DFT results

MnP-type nickel germanide
functional: r²SCAN+rVV10
density of states within about 0.2 eV of the Fermi level: 0.305 states/eV per atom

ordered Mg<sub>0.5</sub>Zn<sub>0.5</sub>SiP<sub>2</sub> (No. 4)
functional: SevenNet-l3i5 (machine-learned potential)
energy of formation: -0.4 eV per atom

CuPt-ordered Ga<sub>0.5</sub>In<sub>0.5</sub>As (No. 160), (11-20)-oriented surface, 4.2 Å film
functional: DFT-PBEsol
electron affinity: 3.7 eV

PbSi5Ge6 (P3m1), Sb substituting for Ge (site 2 of 6), 1 in 18
functional: DFT-PBE
substitution energy: 0.8 eV